## (Be, O)-codoped rock-salt AlN with 8.33% of the cations replaced by Be and 8.33% of the anions by O, zero pressure, one Al₄₄Be₄N₄₄O₄ SQS
r²SCAN+rVV10 results
volume per cation site: 16.23 Å³

## Sc,Nb co-doped antipolar orthorhombic Pbca ZrO₂ with 3.12% Sc and 3.12% Nb on the cation sites, zero pressure, one Zr₃₀ScNbO₆₄ SQS
r²SCAN+rVV10 results
volume per cation site: 33.50 Å³

## layered hexagonal phase of GaN with an yttrium cation fraction of 33.3%, constrained to stay flat, wz (0001) in-plane lattice, ε∥ = 0%, 1 SQS, Ga₃₂Y₁₆N₄₈
r²SCAN+rVV10 results
volume per cation site: 25.90 Å³
c/a ratio: 1.525
mean in-plane stress (positive if tensile): -12.3 GPa

## wurtzite Al0.75Sc0.25N with Zn on 2.08% of the cation sites and O on 2.08% of the anion sites, stress-free, one quasi-random Al35Sc12ZnN47O cell, uniform polarization reversal through the layered hexagonal structure
r²SCAN+rVV10 results
volume per cation site (at the transition state): 21.43 Å³
c/a ratio (at the transition state): 1.293
computed band gap (at the transition state): 2.28 eV

## (Be, O)-codoped rock-salt AlN with 4.17% of the cations replaced by Be and 4.17% of the anions by O, zero pressure, one Al₄₆Be₂N₄₆O₂ SQS
r²SCAN+rVV10 results
volume per cation site: 16.33 Å³

## polar Pca2₁ phase of ZrO₂ with 6.25 cat.% Ga and 6.25 cat.% Nb, σ = 0, Zr₂₈Ga₂Nb₂O₆₄ SQS (one configuration), lowest path found for P reversal of 32 f.u., no constraint on the path
r²SCAN+rVV10 results
volume per cation site (at the transition state): 33.79 Å³
computed band gap (at the transition state): 3.74 eV

## wurtzite GaN alloyed with Lu at 8.33% of the cation sites, (0001) film, -3% biaxial strain, one Ga₄₄Lu₄N₄₈ SQS
r²SCAN+rVV10 results
volume per cation site: 22.42 Å³
c/a ratio: 1.698
mean internal parameter u: 0.3696
mean in-plane stress (positive if tensile): -13.1 GPa

## wurtzite AlN with B on 25% of the cation sites, with the dopants confined to every second basal plane, stress-free, Al36B12N48 cell
r²SCAN+rVV10 results
volume per cation site: 18.66 Å³
c/a ratio: 1.583
mean internal parameter u: 0.3765

## layered hexagonal phase of GaN with a lanthanum cation fraction of 33.3%, constrained to stay flat, wz (0001) in-plane lattice, ε∥ = +3%, 1 SQS, Ga₃₂La₁₆N₄₈
r²SCAN+rVV10 results
volume per cation site: 29.66 Å³
c/a ratio: 1.551
mean in-plane stress (positive if tensile): -1.7 GPa

## antipolar orthorhombic (Pbca) HfO₂ doped with 6.25 cat.% Ce, εxx = εyy = -3% referred to the polar phase's (111) plane, this phase's own lowest-energy orientation, one SQS realization, Hf₃₀Ce₂O₆₄
r²SCAN+rVV10 results
volume per cation site: 32.28 Å³
mean in-plane stress (positive if tensile): -13.4 GPa

## zinc blende AlN with Ca on 16.7% of the cation sites and Ti on 16.7% of the cation sites, stress-free, one quasi-random Al32Ca8Ti8N48 cell
r²SCAN+rVV10 results
volume per cation site: 23.40 Å³

## ZrO₂ (polar orthorhombic, No. 29) doped with Y on 3.12% of cation sites and F on 1.56% of anion sites, σ = 0, Zr₃₁YO₆₃F SQS (one configuration), lowest path found for P reversal of 32 f.u., no constraint on the path
r²SCAN+rVV10 results
volume per cation site (at the transition state): 34.15 Å³
computed band gap (at the transition state): 4.66 eV

## wurtzite AlN with Ca on 12.5% of the cation sites and Si on 12.5% of the cation sites, stress-free, one quasi-random Al36Ca6Si6N48 cell
r²SCAN+rVV10 results
volume per cation site: 21.89 Å³
c/a ratio: 1.595
mean internal parameter u: 0.3830

## polar orthorhombic (Pca21) ZrO2 with Y on 6.25% of the cation sites, compensating vacancies on 1.56% of the O sites and uncompensated vacancies on 3.12% of the O sites, stress-free, one quasi-random Zr30Y2O61 cell, uniform polarization reversal with oxygen crossing the cation planes, through Pbcm
r²SCAN+rVV10 results
volume per cation site (at the transition state): 33.01 Å³
computed band gap (at the transition state): 0.68 eV

## wurtzite ZnO alloyed with Cd at 25% of the cation sites, zero stress, single Zn₃₆Cd₁₂O₄₈ SQS, homogeneous polarization switching via the nonpolar h-BN-like phase
r²SCAN+rVV10 results
volume per cation site (at the transition state): 24.29 Å³
c/a ratio (at the transition state): 1.297
computed band gap (at the transition state): 0.94 eV

## polar orthorhombic Hf₀.₅Zr₀.₅O₂ (space group 29) with a cation-site Ce fraction of 6.25%, (111) film, +1% biaxial strain, one Hf₁₅Zr₁₅Ce₂O₆₄ SQS
r²SCAN+rVV10 results
volume per cation site: 34.41 Å³
mean polar displacement of the anions from their fluorite sites: 0.271 Å
mean in-plane stress (positive if tensile): 3.8 GPa